With SevenNet-0 (machine-learned potential), we obtain for Bi4Mg4SrYb (C2/m, no. 12) a lowest optical phonon at the zone centre (negative if imaginary) of 25.50 cm⁻¹.